{"compound": "tetragonal Hf2ZrSiS8", "space_group": "No. 111", "method": "HSE06", "computed smallest direct gap [eV]": 1.585, "optical transition energy (median) [eV]": 5.563}
{"compound": "trigonal ordered Cd0.5Zn0.5S", "space_group": "No. 156", "system": "+2% biaxial (0001) strain at constant perpendicular cell length", "method": "PET-OMAD-S+D3(BJ) (machine-learned potential)", "strain energy [meV/atom]": 7.868, "avg. in-plane stress (+ = tension) [GPa]": 2.833}
{"compound": "rhombohedral Hf5C4O", "space_group": "No. 166", "method": "MACE-MPA-0 (machine-learned potential)", "B_0 [GPa]": 244}
{"compound": "Bi4Te2S", "space_group": "R-3m", "system": "on the lattice of Sb4Te2S", "method": "PET-OMat-S+D3(BJ) (machine-learned potential)", "remark": "doubtful: it relaxed to a cell whose proportions differ from the given one's by over 8%", "isotropic shear modulus μ (Hill approximation) [GPa]": 17.61, "polycrystalline Young's modulus (Hill) [GPa]": 48.87, "elastic constant C11 [GPa]": 95.87, "elastic constant C12 [GPa]": 52.10, "elastic constant C13 [GPa]": 68.72, "elastic constant C33 [GPa]": 84.06}